First-principles data

wurtzite BeO, interstitial H, total spin moment of 1 μB in the 0 charge state and 0 μB in the -1 charge state by HISS + one-dimensional multiphonon theory with HSE06 coupling (remark: one charge is never the lowest (negative U); such values missed their lab check badly, and real capture can be far faster) → direct multiphonon electron capture cross-section at room temperature, charge state 0 1.7e-19 cm²
the gas-phase oxidative addition Rh(EtCp) + HBr → RhH(EtCp)Br by r2SCAN-D4//ωB97X-D3(BJ) (remark: the same calculation in ωB97M-V missed its lab check on transition metals' reaction enthalpies) → molar reaction enthalpy ΔrH at T = 298 K -265.4 kJ mol⁻¹
vanadium aluminum carbide V2AlC [P63/mmc], Ni diffusion via vacancies, Al-site substitutional–vacancy pair, vacancy also on the Al site by RPBE on r2SCAN geometries (remark: not checked against measurements) → solute–vacancy binding energy (positive = attractive) -0.11 eV
pristine monoclinic HfO2(001), surface O atom (bonded to 2 Hf, and to Cl of the adsorbate; 0.1 Å above the adsorbate-free surface's top heavy atom) beside reacted Cl2 (split into Cl (on Hf) and Cl (on O)), adsorbed at an areal density of 0.95/nm² by PBEsol ΔSCF on r2SCAN+rVV10 geometries (remark: its lab check passed, but had no case like this; the surface is metastable, as it has a lower form; other products may be lower; less sure, as electrons probably drifted into a level that the hole pulls down) → binding energy Eb of the oxygen 1s level with respect to the vacuum level of the surface without adsorbates (calibrated to one measured line) 538.10 eV, XPS chemical shift of O 1s from the substrate component 1.92 eV
fluorinated alpha-Al2O3(0001), 15.3 F/nm², ligand transfer F* + Al(C2H5)3 → C2H5* + AlF(C2H5)2, which hands C2H5 to a top Al atom (originally bonded to 3 O and 3 F), 1.37 nm² supercell by RPBE//r2SCAN+rVV10 (remark: not checked against measurements; a surface atom is also pulled from its site; the product has a lower form) → reaction energy from the separated reactants to the separated products 1.26 eV, desorption energy of the gaseous reaction product 0.53 eV
amorphous In-Ga-Zn oxide (In:Ga:Zn = 2:1:3), O atom (bonded to 1 In and 3 Zn; 3.80 Å from the defect) at interstitial H (charge -1; as a hydroxyl; nearest metals Ga at 2.3 Å, Zn at 2.6 Å, Ga at 2.6 Å, In at 2.8 Å and In at 2.8 Å) by LAK on r2SCAN geometries (remark: such values missed their lab check; a learned potential made the glass; metals trap two of the electrons, and in HSE06 such forms are almost never as stable as charge +1; includes a lasting rearrangement of the glass; the sign means little, as η is near 1) → ¹⁷O quadrupole coupling constant (C_Q) 1.88 MHz
periclase (MgO), complex formed by Ga replacing Mg and interstitial H, most stable geometry for each charge state by HSE (remark: not checked against measurements) → lowest principal value of the force dipole tensor at defect charge q = 0 (positive when it dilates the crystal) 7.9 eV, median of the three elastic dipole tensor eigenvalues for the defect with charge 0 (positive when the crystal tends to expand) 14.5 eV, maximum eigenvalue of the elastic dipole tensor Pij for q = 0 (positive = expansive) 14.5 eV
cluster of 4 Zn atoms on the 2×1-reconstructed Si(100) surface with one H adsorbed on each dimer atom, lowest-energy 2D structure, lying flat by r2SCAN+rVV10 → shortest intracluster Zn–Zn distance 2.49 Å, distance to the nearest surface H atom 2.58 Å, sum of the Bader charges of the cluster atoms 0.40 e, Hirshfeld net spin population N↑ − N↓ of the cluster 0.0 μB, adhesion energy relative to the free cluster frozen in its supported geometry (positive = bound) 1.67 eV